DFT results

Calculations on a Br substitutional on O in trigonal YOF with DFT-r2SCAN (remark: this charge state isn't settled) yield a distance from the Br atom to its nearest neighbour, Y (charge 0) of 2.62 Å, a displacement of the Br atom from the lattice site (charge 0) of 0.43 Å, a distance from the Br atom to its nearest neighbour, Y (charge -1) of 2.62 Å, a displacement of the Br atom from the lattice site (charge -1) of 0.44 Å, a distance from the Br atom to its nearest neighbour, Y (charge -2) of 2.64 Å and a displacement of the Br atom from the lattice site (charge -2) of 0.46 Å.